First-principles data

RbZnScSe3 (space group Cmcm, No. 63) / r2SCAN+rVV10 / mean atoms-in-molecules (AIM) charge on Rb 0.82 e / mean atoms-in-molecules (AIM) charge on Zn 0.73 e / mean atoms-in-molecules (AIM) charge on Sc 1.82 e / mean atoms-in-molecules (AIM) charge on Se -1.12 e
Mg5In4Sn (space group P4/mmm, No. 123), recoil-free γ-ray resonance absorption by tin-119 / r2SCAN / tin isomer shift referenced to SnO2 or CaSnO3 2.43 mm/s / Sn quadrupole splitting 0.82 mm/s / Vzz at the Sn nucleus -9.86 ×10²¹ V/m² / quadrupole asymmetry parameter for tin 0.00